Calculated properties

1. a-SiOC with 9% C and no H, with a single Sn interstitial, charge state 0, averaged over cells: r2SCAN+rVV10 on r2SCAN geometries (remark: not checked against measurements; the glass is a bond-switching model; a lower path may be missing) barrier to migrate 10 Å from its lowest site 3.25 eV
2. one W atom inserted into an a-C:H network containing 36% hydrogen, charge state 0, averaged over cells: HSE06 on r2SCAN geometries (remark: not checked against measurements; the glass is a bond-switching model; an electronic state is unsure; a lower path may be missing; the glass settles at the lowest site, which raises the barrier) barrier to migrate 10 Å from its lowest site 4.82 eV
3. added Al atom in a-MgAl2O4, charge state 0, averaged over cells: r²SCAN (remark: not checked against measurements; a learned potential made the glass; a lower path may be missing) barrier to migrate 10 Å from its lowest site 2.04 eV
4. added lanthanum atom in densified amorphous SiO2, charge state +1, averaged over cells: r²SCAN (remark: not checked against measurements; the glass is a bond-switching model) barrier to migrate 10 Å from its lowest site 3.20 eV
5. added indium atom in densified amorphous SiO2, charge state +1, averaged over cells: DD-PBE0 on r2SCAN geometries (remark: not checked against measurements; the glass is a bond-switching model) barrier to migrate 10 Å from its lowest site 2.46 eV
6. added nickel atom in densified amorphous SiO2, charge state 0, averaged over cells: PBEsol on r2SCAN geometries (remark: not checked against measurements; the glass is a bond-switching model; an electronic state is unsure) barrier to migrate 10 Å from its lowest site 1.30 eV
7. additional Y atom in organosilicate glass (SiCOH) with a 25% fraction of CH2 bridging groups, charge state +1, averaged over cells: HSE06 on r2SCAN geometries (remark: not checked against measurements; the glass is a bond-switching model; a lower path may be missing) barrier to migrate 10 Å from its lowest site 3.32 eV
8. an extra Co atom in amorphous ZrO2, charge +1, mean over cells: r2SCAN+rVV10 on r2SCAN geometries (remark: not checked against measurements; a learned potential made the glass) barrier to migrate 10 Å from its lowest site 2.13 eV